{"compound": "SrCa₃Hf₄O₁₂", "space_group": "Pm", "method": "r²SCAN+rVV10", "density ρ [g cm⁻³]": 7.20, "E_compound − E_competing phases [meV/atom]": 8, "cohesive energy of the solid [eV/atom]": 7.18}
{"compound": "Sr₁₅SnNb₈O₂₄N₈", "space_group": "Cm", "method": "DFT-r2SCAN", "V/N [A^3/atom]": 14.9}